r²SCAN gives Al3Sc (L12, Cu3Au structure type), Σ5 (310)[001] symmetric tilt GB, Cu on Sc site (Sc-site substitution, d = 0.6 Å from the GB plane, GB area per solute 1.06 nm²) (remark: not checked against measurements; the solute relaxes over 1 Å off that site) an impurity segregation energy with respect to a substitutional lattice site in bulk Al3Sc (negative if bound) of -0.62 eV.